Q: What does PET-OMat-S (machine-learned potential) give for Cs2YbBrCl3 [Immm]?
A: The maximum zone-centre vibrational frequency of the computational cell is 239.9 1/cm and the mixing enthalpy with respect to I4/mmm Cs2YbCl4 and I4/mmm Cs2YbBr4 is 13.17 meV/atom.